| Compound | Space group | Theory | Remark | ΔE_mix vs. Pm-3n Ta3Se and Pm-3n Ta3S [meV/atom] |
|---|---|---|---|---|
| Ta6SeS | Pm-3 | DFT (PBEsol) | doubtful: the cell and its end members may not have kept one structure | 6.523 |